Within r2SCAN+rVV10, CsK2CdBr5 (space group I4/mcm) is found to have an in-plane (ab) electron effective mass of 0.53 m0 and a c-axis electron effective mass of 0.44 m0.
Ca3MnBr2Cl6 (space group C2/m) was studied in r2SCAN+U+rVV10, where its me* (8° from [100]) equals 0.76 m0, its conduction-band effective mass along b equals 0.81 m0 and its me* (8° from c*) equals 1.4 m0.
Within r²SCAN, AcCoIO6 (space group P312) is found to have an in-plane (ab) electron effective mass of 1.9 m0 and a c-axis electron effective mass of 1.5 m0.
Within r2SCAN+rVV10, Rb2NaCdCl5 (space group Cmc21) is found to have an electron effective mass me* along the a direction of 0.43 m0, a conduction-band effective mass along b of 0.55 m0 and a c-axis electron effective mass of 0.62 m0.
Within r2SCAN+rVV10, C10H6Cd2O10 (space group C2/c) is found to have a me* (21° from [10−1]) of 1.9 m0, a me* (21° from [101]) of 6.8 m0 and a conduction-band effective mass along b of 7.3 m0.
Within r²SCAN, Na2PmBiS4 (space group P2/m) is found to have a conduction-band effective mass along b of 0.21 m0, a me* (4° from [100]) of 0.68 m0 and a me* (4° from c*) of 1.1 m0.
Within r²SCAN, Ca3Sm2PuN6 (space group C2/m) is found to have a conduction-band effective mass along b of 4.4 m0, a me* (7° from [10−1]) of 6.1 m0 and a me* (7° from [101]) of 14 m0.
Ta2FePdSn2 (space group I-42d) was studied in r²SCAN, where its in-plane (ab) electron effective mass equals 0.92 m0 and its c-axis electron effective mass equals 1.2 m0.